{"formula": "K2SbNbO6", "sg": "P4/mmm", "case": "-2.4% biaxial strain in the (001) plane", "xc": "HSE06@PBE", "theoretical smallest direct gap [eV]": 3.422}